First-principles data

At the ωB97X-D3(BJ) level, the gas-phase ligand exchange PtH2(MeCp)(CH3) + SiH4 → PtH3(MeCp) + SiH3CH3 shows a new Pt–H bond length in the first product of 1.55 Å, a Pt-H Mayer BO (bond formed, product 1) of 0.88, a q_Hirshfeld(Pt) in product 1 of 0.25 e, a new Si–C bond length in the second product of 1.87 Å, a Si-C Mayer BO (bond formed, product 2) of 1.10 and a Hirshfeld charge at the Si center of the second product of 0.31 e.